Relaxed structures from a DFT study of the reaction O-Si(OMe)3* + H2O → O-Si(OH)(OMe)2* + MeOH (co-reactant's ligand exchange; following O-H* + Si(OMe)4 → O-Si(OMe)3* + MeOH; the grafted Si is bonded to one O of the surface) on α-cristobalite SiO2(101) with 4.9 single silanols per nm²

They can include metastable forms, forms that only their symmetry keeps from distorting, and reference structures, such as a clean host or a free molecule. Many lattices were held, and may come from another functional. Learned potentials proposed many of the starting structures, and made any amorphous part.

A slab (3 C, 24 H, 67 O and 33 Si atoms), relaxed in r2SCAN+rVV10 with the first 40 atoms held:
127
Lattice="12.8567 0 0 -2.0524 12.6918 0 0 0 25" pbc="T T F"
H 7.08 2.814 6
H 3.353 5.987 6
H -0.375 9.16 6
H 8.755 12.333 6
H 1.73 0.184 6.474
H 10.859 3.357 6.474
H 7.132 6.53 6.474
H 3.405 9.703 6.474
O 5.86 1.102 7.332
O 2.133 4.275 7.332
O 11.262 7.448 7.332
O 7.535 10.621 7.332
Si 6.589 2.542 7.355
Si 2.862 5.715 7.355
Si -0.866 8.888 7.355
Si 8.264 12.061 7.355
Si 2.254 0.294 7.843
O 9.266 0.518 7.774
Si 11.383 3.467 7.843
O 5.539 3.691 7.774
Si 7.656 6.64 7.843
O 1.812 6.864 7.774
Si 3.929 9.813 7.843
O 10.942 10.037 7.774
O 0 2.816 7.898
O 9.129 5.989 7.898
O 5.402 9.162 7.898
O 1.675 12.335 7.898
Si 5.232 0.017 8.345
O 2.383 1.84 8.29
Si 1.505 3.19 8.345
O 11.512 5.013 8.29
Si 10.634 6.363 8.345
O 7.785 8.186 8.29
Si 6.907 9.536 8.345
O 4.058 11.358 8.29
O 7.806 2.577 8.414
O 4.078 5.75 8.414
O 0.351 8.923 8.414
O 9.48 12.096 8.414
Si 9.105 1.721 8.846
Si 5.381 4.893 8.848
Si 10.775 11.239 8.845
O 10.411 2.671 8.866
O 6.681 5.852 8.864
Si 1.65 8.064 8.852
O 2.953 9.02 8.868
O -0.772 12.187 8.871
O 5.24 0.637 9.844
O 1.551 3.801 9.838
O 10.696 7.014 9.818
O 6.929 10.166 9.834
O 8.893 1.145 10.336
O 5.214 4.293 10.335
O 1.448 7.476 10.345
O 10.517 10.668 10.334
O 9.314 5.26 11.179
Si 4.645 0.368 11.324
O 0.197 2.089 11.3
Si 0.957 3.522 11.308
Si 10.05 6.698 11.255
O 5.504 8.502 11.268
Si 6.306 9.908 11.301
O 1.812 11.634 11.273
O 8.99 7.857 11.619
O 3.619 1.542 11.749
O -0.101 4.698 11.654
O 5.321 11.115 11.698
Si 9.455 1.317 11.842
Si 11.073 10.787 11.843
Si 5.743 4.509 11.851
Si 1.971 7.634 11.869
O -0.307 10.137 11.909
O 10.922 0.649 11.96
O 3.444 7.008 12.045
O 7.221 3.887 12.059
O 5.869 6.079 12.206
O 9.616 2.874 12.254
Si 8.766 4.245 12.326
O 2.073 9.193 12.293
Si 1.203 10.55 12.301
O -1.645 12.325 12.336
O 5.821 0.362 12.43
Si 12.441 1.028 12.351
O 2.124 3.568 12.417
O 11.213 6.721 12.381
Si 4.976 7.416 12.353
O 7.493 9.869 12.403
O 8.443 0.566 12.838
Si 3.456 2.735 12.849
O 4.715 3.75 12.822
Si -0.333 5.852 12.762
O 0.942 6.846 12.841
Si 8.795 8.987 12.762
O 10.082 9.971 12.828
Si 5.119 12.255 12.84
O 12.572 1.746 13.812
O 8.967 4.969 13.78
O 1.237 11.209 13.772
O 5.066 8.016 13.858
H 9.868 4.931 14.132
O -0.693 5.176 14.202
H 8.663 7.319 14.233
H 5.925 8.319 14.172
O 8.536 8.276 14.202
O 5.025 11.637 14.32
O 3.323 2.224 14.363
H -0.257 4.338 14.398
H -0.637 8.964 14.517
H 12.516 1.184 14.588
H 3.079 1.325 14.64
H 4.177 11.522 14.784
H -1.495 10.303 15.316
Si 1.321 11.146 15.376
H 3.552 9.048 15.47
C -0.793 9.478 15.47
O 0.809 12.635 15.809
O 2.847 10.968 15.911
O 0.451 9.939 16.004
H -1.223 8.775 16.184
C 3.412 9.708 16.329
H 4.384 9.926 16.772
C 3.023 0.448 17.14
H 2.67 1.479 17.143
H 2.763 9.231 17.065
H 4.076 0.427 17.431
H 0.383 12.547 17.847

A slab (3 C, 24 H, 67 O and 33 Si atoms), relaxed in r2SCAN+rVV10 with the first 40 atoms held:
127
Lattice="12.8567 0 0 -2.0524 12.6918 0 0 0 25" pbc="T T F"
H 7.08 2.814 6
H 3.353 5.987 6
H -0.375 9.16 6
H 8.755 12.333 6
H 1.73 0.184 6.474
H 10.859 3.357 6.474
H 7.132 6.53 6.474
H 3.405 9.703 6.474
O 5.86 1.102 7.332
O 2.133 4.275 7.332
O 11.262 7.448 7.332
O 7.535 10.621 7.332
Si 6.589 2.542 7.355
Si 2.862 5.715 7.355
Si -0.866 8.888 7.355
Si 8.264 12.061 7.355
Si 2.254 0.294 7.843
O 9.266 0.518 7.774
Si 11.383 3.467 7.843
O 5.539 3.691 7.774
Si 7.656 6.64 7.843
O 1.812 6.864 7.774
Si 3.929 9.813 7.843
O 10.942 10.037 7.774
O 0 2.816 7.898
O 9.129 5.989 7.898
O 5.402 9.162 7.898
O 1.675 12.335 7.898
Si 5.232 0.017 8.345
O 2.383 1.84 8.29
Si 1.505 3.19 8.345
O 11.512 5.013 8.29
Si 10.634 6.363 8.345
O 7.785 8.186 8.29
Si 6.907 9.536 8.345
O 4.058 11.358 8.29
O 7.806 2.577 8.414
O 4.078 5.75 8.414
O 0.351 8.923 8.414
O 9.48 12.096 8.414
Si 10.772 11.238 8.846
Si 9.111 1.721 8.852
O 10.409 2.68 8.864
Si 5.378 4.891 8.853
O 6.68 5.848 8.866
Si 1.651 8.065 8.854
O 2.953 9.022 8.868
O -0.772 12.183 8.87
O 5.253 0.624 9.847
O 1.536 3.842 9.816
O 10.683 7.014 9.818
O 6.915 10.173 9.829
O 5.188 4.3 10.346
O 10.486 10.662 10.326
O 8.96 1.151 10.354
O 1.464 7.492 10.356
O 0.163 2.11 11.23
O 9.222 5.328 11.191
Si 4.627 0.376 11.315
Si 0.895 3.556 11.261
Si 10.01 6.741 11.252
O 5.489 8.518 11.277
Si 6.279 9.934 11.291
O 1.767 11.658 11.285
O -0.16 4.73 11.612
O 8.986 7.937 11.596
O 3.615 1.586 11.673
O 5.283 11.144 11.664
Si 11.043 10.816 11.833
Si 9.451 1.376 11.883
Si 5.688 4.512 11.873
Si 1.94 7.668 11.893
O -0.348 10.143 11.893
O 10.923 0.762 12.147
O 7.167 3.903 12.098
O 3.418 7.072 12.132
O 5.805 6.08 12.233
O 9.573 2.945 12.255
Si 8.706 4.302 12.342
O 2.025 9.228 12.324
Si 1.143 10.58 12.313
O -1.64 12.365 12.258
O 5.778 0.36 12.448
Si 12.484 1.083 12.375
O 2.069 3.613 12.367
O 11.165 6.739 12.387
Si 4.966 7.452 12.386
O 7.468 9.935 12.389
Si -0.379 5.865 12.748
O 8.388 0.627 12.827
Si 3.374 2.747 12.783
O 4.66 3.73 12.847
O 0.898 6.857 12.834
Si 8.765 9.049 12.754
O 10.051 10.032 12.846
Si 5.104 12.272 12.824
O -0.099 1.76 13.835
O 8.909 5.024 13.795
O 1.111 11.236 13.788
O 5.148 8.07 13.876
H 0.835 1.8 14.102
O 2.965 2.124 14.22
H 9.808 4.972 14.154
O -0.725 5.156 14.174
H 8.672 7.378 14.235
H 6.053 8.263 14.159
O 8.436 8.312 14.167
H -0.371 4.27 14.32
O 5.073 11.658 14.309
H 3.501 1.407 14.627
H 4.399 11.023 14.605
H 2.402 8.365 15.032
H -1.278 10.797 15.306
Si 1.681 11.289 15.293
O 4.257 0.135 15.467
O 2.956 10.314 15.542
C 2.818 8.921 15.876
H 3.813 8.536 16.089
H -0.937 12.353 16.108
C -0.84 11.265 16.193
O 0.528 10.877 16.347
H 6.095 0.189 16.426
C 5.076 0.552 16.57
H 5.073 1.643 16.584
H 2.169 8.811 16.747
H -1.38 10.928 17.078
H 4.672 0.179 17.515

A slab (2 C, 22 H, 67 O and 33 Si atoms), relaxed in r2SCAN+rVV10 with the first 40 atoms held:
124
Lattice="12.8567 0 0 -2.0524 12.6918 0 0 0 25" pbc="T T F"
H 7.08 2.814 6
H 3.353 5.987 6
H -0.375 9.16 6
H 8.755 12.333 6
H 1.73 0.184 6.474
H 10.859 3.357 6.474
H 7.132 6.53 6.474
H 3.405 9.703 6.474
O 5.86 1.102 7.332
O 2.133 4.275 7.332
O 11.262 7.448 7.332
O 7.535 10.621 7.332
Si 6.589 2.542 7.355
Si 2.862 5.715 7.355
Si -0.866 8.888 7.355
Si 8.264 12.061 7.355
Si 2.254 0.294 7.843
O 9.266 0.518 7.774
Si 11.383 3.467 7.843
O 5.539 3.691 7.774
Si 7.656 6.64 7.843
O 1.812 6.864 7.774
Si 3.929 9.813 7.843
O 10.942 10.037 7.774
O 0 2.816 7.898
O 9.129 5.989 7.898
O 5.402 9.162 7.898
O 1.675 12.335 7.898
Si 5.232 0.017 8.345
O 2.383 1.84 8.29
Si 1.505 3.19 8.345
O 11.512 5.013 8.29
Si 10.634 6.363 8.345
O 7.785 8.186 8.29
Si 6.907 9.536 8.345
O 4.058 11.358 8.29
O 7.806 2.577 8.414
O 4.078 5.75 8.414
O 0.351 8.923 8.414
O 9.48 12.096 8.414
Si 10.772 11.237 8.847
Si 9.11 1.721 8.852
O 10.41 2.679 8.864
Si 5.378 4.891 8.853
O 6.68 5.849 8.865
Si 1.651 8.065 8.854
O 2.953 9.022 8.868
O -0.772 12.184 8.87
O 5.248 0.634 9.839
O 1.543 3.831 9.823
O 10.685 7.014 9.817
O 6.906 10.179 9.829
O 5.193 4.304 10.347
O 10.491 10.66 10.328
O 8.956 1.15 10.355
O 1.467 7.485 10.353
O 0.17 2.101 11.234
O 9.235 5.316 11.188
Si 4.621 0.387 11.306
Si 0.904 3.546 11.27
Si 10.016 6.733 11.251
O 5.502 8.499 11.264
Si 6.286 9.917 11.294
O 1.781 11.661 11.293
O -0.148 4.723 11.618
O 8.986 7.923 11.596
O 3.608 1.59 11.67
O 5.273 11.106 11.702
Si 11.053 10.806 11.835
Si 9.459 1.369 11.881
Si 5.697 4.508 11.875
Si 1.948 7.667 11.888
O -0.335 10.142 11.888
O 10.928 0.75 12.133
O 7.176 3.899 12.093
O 3.426 7.069 12.123
O 5.814 6.074 12.247
O 9.577 2.935 12.263
Si 8.716 4.296 12.343
O 2.039 9.229 12.304
Si 1.155 10.58 12.321
O -1.635 12.355 12.263
O 5.799 0.396 12.414
Si 12.488 1.072 12.376
O 2.067 3.595 12.39
O 11.174 6.736 12.381
Si 4.973 7.445 12.383
O 7.477 9.927 12.387
Si -0.37 5.864 12.747
O 8.402 0.608 12.827
Si 3.383 2.741 12.796
O 4.668 3.725 12.844
O 0.907 6.857 12.83
Si 8.772 9.036 12.754
O 10.062 10.015 12.842
Si 5.1 12.281 12.806
O -0.111 1.748 13.837
O 8.918 5.024 13.792
O 1.125 11.22 13.796
O 5.159 8.091 13.862
H 0.815 1.768 14.13
O 3.012 2.107 14.238
H 9.81 4.96 14.162
O -0.723 5.166 14.177
H 8.691 7.374 14.248
H 6.068 8.199 14.177
O 8.433 8.302 14.166
H -0.347 4.295 14.348
O 4.962 11.739 14.327
H 4.483 10.923 14.551
H 3.634 1.489 14.677
H 1.828 8.523 14.998
H 5.507 0.099 15.162
H -1.13 10.686 15.293
Si 1.764 11.377 15.28
O 4.564 0.133 15.398
O 2.907 10.242 15.526
H 3.452 8.272 15.666
C 2.546 8.868 15.75
H -1.064 12.409 15.735
C -0.821 11.395 16.067
O 0.572 11.271 16.354
H 2.108 8.759 16.745
H -1.367 11.183 16.986

A slab (2 C, 22 H, 67 O and 33 Si atoms), relaxed in r2SCAN+rVV10 with the first 40 atoms held:
124
Lattice="12.8567 0 0 -2.0524 12.6918 0 0 0 25" pbc="T T F"
H 7.08 2.814 6
H 3.353 5.987 6
H -0.375 9.16 6
H 8.755 12.333 6
H 1.73 0.184 6.474
H 10.859 3.357 6.474
H 7.132 6.53 6.474
H 3.405 9.703 6.474
O 5.86 1.102 7.332
O 2.133 4.275 7.332
O 11.262 7.448 7.332
O 7.535 10.621 7.332
Si 6.589 2.542 7.355
Si 2.862 5.715 7.355
Si -0.866 8.888 7.355
Si 8.264 12.061 7.355
Si 2.254 0.294 7.843
O 9.266 0.518 7.774
Si 11.383 3.467 7.843
O 5.539 3.691 7.774
Si 7.656 6.64 7.843
O 1.812 6.864 7.774
Si 3.929 9.813 7.843
O 10.942 10.037 7.774
O 0 2.816 7.898
O 9.129 5.989 7.898
O 5.402 9.162 7.898
O 1.675 12.335 7.898
Si 5.232 0.017 8.345
O 2.383 1.84 8.29
Si 1.505 3.19 8.345
O 11.512 5.013 8.29
Si 10.634 6.363 8.345
O 7.785 8.186 8.29
Si 6.907 9.536 8.345
O 4.058 11.358 8.29
O 7.806 2.577 8.414
O 4.078 5.75 8.414
O 0.351 8.923 8.414
O 9.48 12.096 8.414
Si 10.772 11.237 8.846
Si 9.11 1.721 8.852
O 10.409 2.679 8.864
Si 5.379 4.891 8.854
O 6.68 5.849 8.865
Si 1.651 8.065 8.854
O 2.953 9.022 8.867
O -0.772 12.183 8.87
O 5.248 0.636 9.839
O 1.539 3.829 9.824
O 10.685 7.014 9.817
O 6.908 10.179 9.829
O 5.195 4.304 10.348
O 10.488 10.655 10.324
O 8.954 1.147 10.354
O 1.466 7.488 10.354
O 0.172 2.1 11.246
O 9.246 5.309 11.189
Si 4.624 0.385 11.306
Si 0.907 3.545 11.276
Si 10.02 6.729 11.252
O 5.514 8.493 11.265
Si 6.292 9.913 11.295
O 1.786 11.657 11.288
O -0.144 4.723 11.628
O 8.985 7.914 11.601
O 3.609 1.585 11.677
O 5.275 11.098 11.708
Si 11.056 10.8 11.828
Si 9.462 1.361 11.879
Si 5.703 4.504 11.875
Si 1.953 7.668 11.889
O -0.331 10.135 11.876
O 10.931 0.739 12.125
O 7.183 3.895 12.089
O 3.431 7.068 12.118
O 9.582 2.926 12.263
Si 8.723 4.289 12.342
O 5.819 6.069 12.251
O 2.042 9.228 12.311
Si 1.155 10.578 12.314
O -1.63 12.348 12.257
O 5.803 0.391 12.412
Si 12.489 1.063 12.379
O 2.075 3.598 12.389
O 11.18 6.738 12.381
Si 4.978 7.44 12.382
O 7.484 9.925 12.387
O 8.406 0.6 12.828
Si 3.388 2.74 12.8
O 4.678 3.719 12.844
Si -0.365 5.868 12.752
O 0.915 6.858 12.834
Si 8.777 9.032 12.755
O 10.07 10.008 12.839
Si 5.102 12.276 12.808
O -0.119 1.722 13.848
O 8.925 5.014 13.793
O 1.105 11.226 13.786
O 5.154 8.085 13.863
H 0.799 1.718 14.163
O 3.018 2.117 14.245
H 9.819 4.95 14.162
O -0.725 5.184 14.186
H 6.06 8.196 14.184
O 8.441 8.304 14.171
H 8.697 7.376 14.255
O 4.959 11.735 14.33
H -0.314 4.337 14.392
H 4.465 10.926 14.55
H 3.638 1.502 14.69
H 1.719 8.577 15.013
H -1.026 10.81 15.076
H 5.507 0.095 15.173
Si 1.743 11.399 15.268
O 4.562 0.141 15.397
O 2.883 10.254 15.499
H 3.375 8.265 15.565
C 2.496 8.888 15.72
C -0.815 10.999 16.132
O 0.549 11.354 16.342
H -1.448 11.817 16.48
H 2.124 8.77 16.741
H -1.043 10.1 16.71

A slab (2 C, 22 H, 67 O and 33 Si atoms), relaxed in r2SCAN+rVV10 with the first 40 atoms held:
124
Lattice="12.8567 0 0 -2.0524 12.6918 0 0 0 25" pbc="T T F"
H 7.08 2.814 6
H 3.353 5.987 6
H -0.375 9.16 6
H 8.755 12.333 6
H 1.73 0.184 6.474
H 10.859 3.357 6.474
H 7.132 6.53 6.474
H 3.405 9.703 6.474
O 5.86 1.102 7.332
O 2.133 4.275 7.332
O 11.262 7.448 7.332
O 7.535 10.621 7.332
Si 6.589 2.542 7.355
Si 2.862 5.715 7.355
Si -0.866 8.888 7.355
Si 8.264 12.061 7.355
Si 2.254 0.294 7.843
O 9.266 0.518 7.774
Si 11.383 3.467 7.843
O 5.539 3.691 7.774
Si 7.656 6.64 7.843
O 1.812 6.864 7.774
Si 3.929 9.813 7.843
O 10.942 10.037 7.774
O 0 2.816 7.898
O 9.129 5.989 7.898
O 5.402 9.162 7.898
O 1.675 12.335 7.898
Si 5.232 0.017 8.345
O 2.383 1.84 8.29
Si 1.505 3.19 8.345
O 11.512 5.013 8.29
Si 10.634 6.363 8.345
O 7.785 8.186 8.29
Si 6.907 9.536 8.345
O 4.058 11.358 8.29
O 7.806 2.577 8.414
O 4.078 5.75 8.414
O 0.351 8.923 8.414
O 9.48 12.096 8.414
Si 9.111 1.722 8.848
Si 1.647 8.064 8.849
Si 10.772 11.238 8.845
O 10.41 2.681 8.862
Si 5.378 4.892 8.858
O 6.68 5.849 8.865
O 2.954 9.016 8.871
O -0.771 12.182 8.87
O 5.27 0.619 9.848
O 1.553 3.831 9.822
O 10.69 7.019 9.815
O 6.912 10.143 9.844
O 8.965 1.15 10.348
O 1.41 7.48 10.337
O 10.48 10.663 10.325
O 5.194 4.332 10.364
O 0.202 2.069 11.214
O 9.228 5.321 11.17
Si 10.021 6.73 11.246
Si 4.655 0.339 11.315
Si 0.925 3.518 11.269
O 5.514 8.5 11.35
Si 6.31 9.915 11.324
O 1.821 11.607 11.261
O -0.141 4.678 11.629
O 8.998 7.92 11.604
O 3.622 1.527 11.682
O 5.323 11.132 11.7
O -0.325 10.123 11.835
Si 11.064 10.797 11.823
Si 9.477 1.383 11.868
Si 5.692 4.507 11.899
Si 1.92 7.621 11.863
O 3.399 7.005 12.011
O 10.943 0.754 12.115
O 7.18 3.914 12.1
O 9.599 2.952 12.237
Si 8.724 4.303 12.332
O 5.779 6.066 12.331
O 2.034 9.174 12.316
Si 1.166 10.537 12.276
O -1.618 12.34 12.268
Si 12.504 1.059 12.363
O 2.094 3.557 12.383
O 11.181 6.707 12.373
Si 4.907 7.424 12.398
O 7.505 9.914 12.413
O 5.801 0.334 12.455
Si -0.376 5.823 12.75
O 8.413 0.652 12.818
Si 3.398 2.686 12.796
O 4.681 3.674 12.848
O 0.906 6.811 12.83
Si 8.803 9.024 12.774
O 10.093 10.005 12.844
Si 5.146 12.283 12.841
O -0.1 1.75 13.82
O 8.936 5.031 13.781
O 1.127 11.186 13.753
O 4.873 8.06 13.903
H 0.822 1.752 14.126
H 9.833 4.974 14.141
O 3.009 2.054 14.238
O -0.74 5.126 14.177
H 8.688 7.337 14.227
O 8.53 8.29 14.196
H -0.396 4.237 14.327
H 5.716 8.324 14.29
O 5.15 11.708 14.338
H 3.508 1.313 14.634
H 4.446 11.11 14.653
H 3.223 9.311 14.965
H -1.102 10.088 15.169
Si 1.735 11.047 15.24
O 3.139 10.216 15.295
O 2.091 12.589 15.638
C -0.737 10.499 16.114
O 0.679 10.332 16.227
H -1.019 11.556 16.178
H 3.909 12.628 16.643
C 4.926 0.251 16.788
H 4.889 1.335 16.89
H -1.199 9.959 16.94
H 2.464 12.481 17.691

A slab (2 C, 22 H, 67 O and 33 Si atoms), relaxed in r2SCAN+rVV10 with the first 40 atoms held:
124
Lattice="12.8567 0 0 -2.0524 12.6918 0 0 0 25" pbc="T T F"
H 7.08 2.814 6
H 3.353 5.987 6
H -0.375 9.16 6
H 8.755 12.333 6
H 1.73 0.184 6.474
H 10.859 3.357 6.474
H 7.132 6.53 6.474
H 3.405 9.703 6.474
O 5.86 1.102 7.332
O 2.133 4.275 7.332
O 11.262 7.448 7.332
O 7.535 10.621 7.332
Si 6.589 2.542 7.355
Si 2.862 5.715 7.355
Si -0.866 8.888 7.355
Si 8.264 12.061 7.355
Si 2.254 0.294 7.843
O 9.266 0.518 7.774
Si 11.383 3.467 7.843
O 5.539 3.691 7.774
Si 7.656 6.64 7.843
O 1.812 6.864 7.774
Si 3.929 9.813 7.843
O 10.942 10.037 7.774
O 0 2.816 7.898
O 9.129 5.989 7.898
O 5.402 9.162 7.898
O 1.675 12.335 7.898
Si 5.232 0.017 8.345
O 2.383 1.84 8.29
Si 1.505 3.19 8.345
O 11.512 5.013 8.29
Si 10.634 6.363 8.345
O 7.785 8.186 8.29
Si 6.907 9.536 8.345
O 4.058 11.358 8.29
O 7.806 2.577 8.414
O 4.078 5.75 8.414
O 0.351 8.923 8.414
O 9.48 12.096 8.414
Si 10.773 11.237 8.846
Si 9.11 1.721 8.851
O 10.409 2.679 8.865
Si 5.379 4.891 8.853
O 6.68 5.849 8.866
Si 1.652 8.066 8.854
O 2.954 9.023 8.868
O -0.772 12.184 8.871
O 5.249 0.637 9.838
O 1.541 3.83 9.824
O 10.683 7.013 9.819
O 6.906 10.18 9.828
O 5.194 4.303 10.347
O 10.493 10.656 10.325
O 8.955 1.144 10.352
O 1.47 7.488 10.354
O 0.166 2.105 11.242
O 9.237 5.316 11.195
Si 4.622 0.387 11.304
Si 0.903 3.548 11.274
Si 10.017 6.734 11.255
O 5.513 8.495 11.268
Si 6.289 9.917 11.294
O 1.786 11.659 11.288
O -0.144 4.728 11.624
O 8.987 7.923 11.605
O 3.607 1.587 11.672
O 5.27 11.101 11.704
Si 11.059 10.804 11.83
Si 9.461 1.363 11.877
Si 5.701 4.504 11.874
Si 1.955 7.67 11.889
O -0.328 10.14 11.884
O 10.928 0.741 12.13
O 7.179 3.893 12.093
O 3.432 7.07 12.125
O 5.818 6.069 12.25
O 9.581 2.928 12.256
Si 8.719 4.289 12.345
O 2.046 9.231 12.309
Si 1.159 10.581 12.319
O -1.628 12.354 12.255
O 5.801 0.397 12.412
Si 12.487 1.067 12.376
O 2.069 3.597 12.391
O 11.177 6.739 12.384
Si 4.98 7.442 12.386
O 7.483 9.936 12.384
O 8.404 0.603 12.826
Si 3.384 2.741 12.796
O 4.672 3.721 12.843
Si -0.365 5.872 12.751
O 0.913 6.862 12.832
Si 8.776 9.044 12.756
O 10.069 10.017 12.841
Si 5.1 12.279 12.804
O -0.115 1.726 13.845
O 8.922 5.004 13.799
O 1.128 11.228 13.792
O 5.164 8.086 13.867
H 0.809 1.735 14.143
O 3.016 2.11 14.24
H 9.817 4.944 14.164
O -0.72 5.183 14.184
H 6.073 8.199 14.179
O 8.426 8.323 14.172
H 8.713 7.408 14.281
O 4.957 11.74 14.327
H -0.305 4.337 14.386
H 4.475 10.926 14.551
H 3.641 1.489 14.672
H 1.827 8.518 15.02
H 5.501 0.114 15.142
H -1.117 11.644 15.172
Si 1.759 11.386 15.279
O 4.56 0.145 15.385
O 2.89 10.248 15.543
H 3.449 8.284 15.7
C 2.537 8.873 15.774
C -0.741 11.821 16.185
H 1.32 0.205 16.384
O 0.567 11.276 16.353
H 2.094 8.768 16.767
H -1.403 11.332 16.9

A slab (2 C, 22 H, 67 O and 33 Si atoms), relaxed in r2SCAN+rVV10 with the first 40 atoms held:
124
Lattice="12.8567 0 0 -2.0524 12.6918 0 0 0 25" pbc="T T F"
H 7.08 2.814 6
H 3.353 5.987 6
H -0.375 9.16 6
H 8.755 12.333 6
H 1.73 0.184 6.474
H 10.859 3.357 6.474
H 7.132 6.53 6.474
H 3.405 9.703 6.474
O 5.86 1.102 7.332
O 2.133 4.275 7.332
O 11.262 7.448 7.332
O 7.535 10.621 7.332
Si 6.589 2.542 7.355
Si 2.862 5.715 7.355
Si -0.866 8.888 7.355
Si 8.264 12.061 7.355
Si 2.254 0.294 7.843
O 9.266 0.518 7.774
Si 11.383 3.467 7.843
O 5.539 3.691 7.774
Si 7.656 6.64 7.843
O 1.812 6.864 7.774
Si 3.929 9.813 7.843
O 10.942 10.037 7.774
O 0 2.816 7.898
O 9.129 5.989 7.898
O 5.402 9.162 7.898
O 1.675 12.335 7.898
Si 5.232 0.017 8.345
O 2.383 1.84 8.29
Si 1.505 3.19 8.345
O 11.512 5.013 8.29
Si 10.634 6.363 8.345
O 7.785 8.186 8.29
Si 6.907 9.536 8.345
O 4.058 11.358 8.29
O 7.806 2.577 8.414
O 4.078 5.75 8.414
O 0.351 8.923 8.414
O 9.48 12.096 8.414
Si 5.381 4.894 8.85
Si 10.772 11.235 8.841
Si 9.108 1.719 8.853
O 10.41 2.675 8.864
O 6.681 5.851 8.865
Si 1.648 8.066 8.852
O 2.954 9.019 8.868
O -0.776 12.187 8.871
O 5.254 0.652 9.833
O 1.535 3.792 9.845
O 10.692 7.023 9.813
O 6.924 10.163 9.835
O 5.212 4.314 10.347
O 1.438 7.494 10.348
O 10.495 10.618 10.304
O 8.938 1.147 10.352
O 9.31 5.289 11.189
Si 4.642 0.39 11.302
O 0.139 2.133 11.346
Si 0.926 3.546 11.316
Si 10.044 6.73 11.254
O 5.527 8.526 11.331
Si 6.326 9.932 11.317
O 1.814 11.657 11.262
O 8.988 7.891 11.615
O 3.609 1.579 11.685
O -0.093 4.75 11.664
O 5.339 11.146 11.699
O -0.291 10.106 11.829
Si 11.089 10.76 11.794
Si 9.467 1.337 11.873
Si 5.75 4.534 11.86
Si 1.976 7.669 11.866
O 3.441 7.02 12.012
O 10.929 0.677 12.07
O 7.225 3.913 12.064
O 5.848 6.094 12.249
O -1.598 12.316 12.195
O 9.62 2.902 12.26
Si 8.77 4.272 12.336
O 2.091 9.229 12.289
Si 1.189 10.566 12.276
O 5.811 0.413 12.414
Si 12.48 0.998 12.379
O 2.107 3.577 12.424
O 11.21 6.761 12.376
Si 4.956 7.439 12.39
O 7.524 9.921 12.406
O 8.415 0.608 12.848
Si 3.457 2.76 12.789
O 4.729 3.74 12.828
Si -0.333 5.91 12.767
Si 8.814 9.018 12.771
O 10.116 9.987 12.825
Si 5.1 12.284 12.829
O 0.949 6.891 12.851
O 1.126 11.237 13.736
O 8.96 4.993 13.79
O -0.087 1.518 13.899
O 4.957 8.007 13.903
H 9.854 4.957 14.159
O -0.703 5.256 14.215
H 8.641 7.352 14.243
O 8.56 8.313 14.208
H 5.709 8.507 14.235
O 3.35 2.153 14.299
O 4.908 11.612 14.279
H 0.375 0.856 14.438
H 2.552 1.643 14.514
H -0.167 4.516 14.517
H 4.17 11.921 14.832
H 4.512 0.825 15.199
H 1.304 8.703 15.22
Si 1.195 11.727 15.259
O -0.148 12.68 15.462
H -0.347 9.281 15.574
O 2.53 12.614 15.558
C 0.675 9.203 15.962
O 1.212 10.49 16.288
H 0.635 0.97 16.749
C 1.566 0.405 16.801
H 0.663 8.611 16.877
H 2.353 1.043 17.215
H -0.625 12.226 17.445
